1T-hafnium disulfide, two-dimensional structure, thickness of 5 layers; PBE+D3(BJ); average nearest-neighbor distance ⟨dNN⟩ 2.537 angstrom; vertical height h between the lowest and highest atoms 25.93 angstrom; average layer spacing d_avg 5.755 angstrom
silver subfluoride (Ag2F); PBEsol; a-axis lattice constant 2.945 angstrom; cell length c 5.743 angstrom; mass density 9.036 g/cc; average nearest-neighbor distance ⟨dNN⟩ 2.455 angstrom; minimum nearest-neighbour distance 2.455 angstrom; vs experiment: a = 2.99, c = 5.71 Å (CdI2 type (C6)), density 8.57 g/cm³